Calculated properties

Within B3LYP-D4/C-PCM, the aqueous reaction in which H$_{2}$O$_{2}$ combined with HCl oxidizes the silicon–silicon bond of SiH$_{2}$(OH)-SiH$_{3}$ (a molecular model of silicon) (3 further explicit waters, etchant at 1 mol/L, its parts already together, multistep oxidation) (remark: this method missed its lab check) is found to have a Gibbs free energy increase at 25 °C between the two points that define the ωB97M-V barrier of 81.8 kJ/mol.
Within B3LYP-D4/C-PCM, Si-Si oxidation in the Si(SiH$_{3}$)$_{3}$-SiH$_{3}$ silicon cluster model by H$_{2}$SO$_{5}$(aq) (3 further explicit waters, etchant at 1 mol/L, its parts already together, one-step oxidation) (remark: this method missed its lab check) is found to have a Gibbs free energy increase at 25 °C between the two points that define the ωB97M-V barrier of 121.7 kJ/mol.
the aqueous cleavage of the Si-Ge bond of Si(OH)-Ge at a corner of a ten-atom cage cut from silicon and capped with H, as on a (111) face, with Si elsewhere (a cluster model of SiGe) by HF (3 further explicit waters, etchant at 1 mol/L, associative path) was studied in B3LYP-D4/C-PCM (remark: this method missed its lab check; rough, as its top isn't a saddle; ωB97M-V's barriers for Ge and SiGe are far above those from measured etch rates), where its Gibbs free energy increase at 25 °C between the two points that define the ωB97M-V barrier equals 79.2 kJ/mol.
Within B3LYP-D4/C-PCM, the cleavage of the W–O bond by HF in water for the WO$_{2}$(OH)-OWO$_{2}$OH cluster model of WO$_{3}$ (4 further explicit waters, etchant at 1 mol/L, a path on which the metal first binds the new group) (remark: this method missed its lab check; the metal has fewer neighbors than in many solids, so may react far more easily than its film; the metal may hold too few waters; ωB97M-V's barriers on metals are below measured ones; forms with a further bridge, which can be much lower, were left out) is found to have a Gibbs free energy increase at 25 °C between the two points that define the ωB97M-V barrier of 55.2 kJ/mol.
Within B3LYP-D4/C-PCM, water-induced Si–Br bond scission in the Si(SiH$_{3}$)$_{3}$–Br cluster model of post-halogen-etch Si in aqueous media (1 further explicit water, in pure water, associative path) (remark: this method missed its lab check; rough, as its top isn't a saddle) is found to have a Gibbs free energy increase at 25 °C between the two points that define the ωB97M-V barrier of 67.9 kJ/mol.
the aqueous cleavage of the B-O bond of B(OH)2-OSi(OH)3 (a cluster model of borosilicate glass) by F⁻ (no further explicit waters, etchant at 1 mol/L, associative path) was studied in B3LYP-D4/C-PCM (remark: this method missed its lab check; with so few waters the barrier may be far off), where its Gibbs free energy increase at 25 °C between the two points that define the ωB97M-V barrier equals 78.2 kJ/mol.
Within B3LYP-D4/C-PCM, H$_{2}$PO$_{4}$⁻-mediated Si–O bond scission in the SiO$_{2}$ model cluster Si(OSiH$_{3}$)(OH)$_{2}$-OH in water (3 further explicit waters, etchant at 1 mol/L, associative path) (remark: this method missed its lab check) is found to have a Gibbs free energy increase at 25 °C between the two points that define the ωB97M-V barrier of 52.7 kJ/mol.
the aqueous oxidation of the Si-Si bond of SiH(NH2)2-SiH3 (a cluster model of silicon-rich nitride) by HO2⁻ (3 further explicit waters, etchant at 1 mol/L, multistep oxidation) was studied in B3LYP-D4/C-PCM (remark: this method missed its lab check; probably overstates the barrier, as another protonated group would leave first), where its Gibbs free energy increase at 25 °C between the two points that define the ωB97M-V barrier equals 32.3 kJ/mol.
Within B3LYP-D4/C-PCM, HF-mediated Nb–O bond scission in the Nb2O5 model cluster NbO(OH)2-ONbO(OH)2 in water (3 further explicit waters, etchant at 1 mol/L, a path on which the metal first binds the new group) (remark: this method missed its lab check; the metal has fewer neighbors than in many solids, so may react far more easily than its film; the metal may hold too few waters; ωB97M-V's barriers on metals are below measured ones; forms with a further bridge, which can be much lower, were left out) is found to have a Gibbs free energy increase at 25 °C between the two points that define the ωB97M-V barrier of 31.5 kJ/mol.
aqueous Si–N cleavage of the Si(NH$_{2}$)$_{3}$-N(SiH$_{3}$)$_{2}$ cluster model of SiN_x with water as the reactant and H$_{2}$SO$_{4}$ as the promoter (3 further explicit waters, etchant at 1 mol/L, its parts already together, associative path) was studied in B3LYP-D4/C-PCM (remark: this method missed its lab check; probably overstates the barrier, as another protonated group would leave first; a lower path may exist; ωB97M-V's Si-N barriers are far below those from measured etch rates), where its Gibbs free energy increase at 25 °C between the two points that define the ωB97M-V barrier equals 60.7 kJ/mol.
the aqueous cleavage of the Zr-O bond of Zr(OH)3-OZr(OH)3 (a cluster model of ZrO2) by OH⁻ (1 further explicit water, etchant at 1 mol/L, hydrolysis) was studied in B3LYP-D4/C-PCM (remark: this method missed its lab check; the metal has fewer neighbors than in many solids, so may react far more easily than its film; the metal may hold too few waters; with so few waters the barrier may be far off; ωB97M-V's barriers on metals are below measured ones; forms with a further bridge, which can be much lower, were left out), where its Gibbs free energy increase at 25 °C between the two points that define the ωB97M-V barrier equals 54.7 kJ/mol.
Within B3LYP-D4/C-PCM, the aqueous oxidation of the Si-Si bond of SiF3-SiH3 (a cluster model of silicon) by H2O2 with HF (3 further explicit waters, etchant at 1 mol/L, its parts already together, multistep oxidation) (remark: this method missed its lab check) is found to have a Gibbs free energy increase at 25 °C between the two points that define the ωB97M-V barrier of 45.8 kJ/mol.